DFT results

Calculations on RbCuSbCl6 in P1 with r2SCAN+rVV10 shifted to the HSE06 gap yield a theoretical onset above band gap of 0.05 eV, an onset of direct absorption at 10 per μm of 5.04 eV, a direct absorption at 589 nm of 0.00 per μm and an efficiency of an ideal solar cell 0.5 μm thick by direct absorption of 8.7 %.